DFT results

Q: What does r2SCAN with a full core hole give for an O atom (neighbours Zn at 1.99 Å (which has 4 O), Ga at 2.03 Å (5 O), In at 2.13 Å (5 O), In at 2.15 Å (5 O)) in amorphous multicomponent oxide with In, Ga and Zn cations in a mole ratio of 2:1:1 (pristine structure from quench run 1, 1 eV line broadening, absolute energy scale set by the measured peak of ZnO) (remark: such values missed their lab check; a learned potential made the glass)?
A: The O K-edge absorption threshold (taken at a cross-section of 0.25 Mb) is 532.15 eV, the O K-edge XAS centroid (528–548 eV) is 538.49 eV, the O K-edge XAS peak position (1st of 4 peaks) is 534.7 eV, the O K-edge XAS peak position (peak 2 of 4) is 539.0 eV, the energy position of peak 3 of 4 in the O K-edge absorption spectrum is 541.4 eV and the E_peak (O K-edge XAS, peak 4 of 4) is 546.8 eV.

Task: estimate the LAK with a full core hole on r2SCAN geometries result for an O atom (neighbours Ga at 1.83 Å (which has 4 O), In at 2.14 Å (4 O), In at 2.17 Å (6 O); 2.18 Å from the defect) at an O vacancy (charge +2; the missing O was bonded to 1 In and 2 Ga; nearest metals Ga at 2.3 Å, Ga at 2.3 Å, Ga at 2.6 Å, Ga at 2.8 Å and In at 3.1 Å) in amorphous indium gallium oxide with an atomic In:Ga ratio of 1:1 (broadening of 1 eV, energy axis shifted so the ZnO peak matches experiment) (remark: such values missed their lab check; a learned potential made the glass).
Answer: O K-edge absorption threshold (taken at a cross-section of 0.25 Mb) 531.92 eV, O K-edge XAS centroid (528–548 eV) 538.17 eV, O K-edge XAS peak position (1st of 4 peaks) 533.3 eV, O K-edge XAS peak position (peak 2 of 4) 537.2 eV, energy position of peak 3 of 4 in the O K-edge absorption spectrum 539.4 eV and E_peak (O K-edge XAS, peak 4 of 4) 543.7 eV

Task: estimate the r2SCAN with a full core hole result for an O atom (of a hydroxyl; neighbours In at 2.24 Å (which has 5 O), In at 2.33 Å (6 O), In at 2.37 Å (6 O), Zn at 2.49 Å (5 O); H at 0.972 Å; 0.97 Å from the defect) at interstitial H (charge +1; as a hydroxyl; nearest metals Zn at 2.5 Å, In at 2.7 Å, Zn at 2.7 Å, In at 2.8 Å and Zn at 2.8 Å) in amorphous In-Ga-Zn oxide (In:Ga:Zn = 3:1:1) (1 eV broadening, energy scale calibrated to ZnO's measured peak) (remark: such values missed their lab check; a learned potential made the glass).
Answer: O K-edge absorption threshold (taken at a cross-section of 0.25 Mb) 533.41 eV, O K-edge XAS centroid (528–548 eV) 539.07 eV, O K-edge XAS peak position (1st of 2 peaks) 535.3 eV and O K-edge XAS peak position (peak 2 of 2) 538.7 eV

Q: What does r2SCAN with a full core hole give for an O atom (neighbours Zn at 1.91 Å (which has 4 O), Zn at 1.97 Å (4 O), In at 2.08 Å (5 O), In at 2.56 Å (6 O)) in amorphous InGaZnO4 quenched at 3 K/ps (pristine structure from quench run 2, 1 eV line broadening, absolute energy scale set by the measured peak of ZnO) (remark: such values missed their lab check; a learned potential made the glass)?
A: The O K-edge absorption threshold (taken at a cross-section of 0.25 Mb) is 531.36 eV, the O K-edge XAS centroid (528–548 eV) is 538.69 eV, the O K-edge XAS peak position (1st of 3 peaks) is 533.2 eV, the O K-edge XAS peak position (peak 2 of 3) is 538.4 eV and the energy position of peak 3 of 3 in the O K-edge absorption spectrum is 541.6 eV.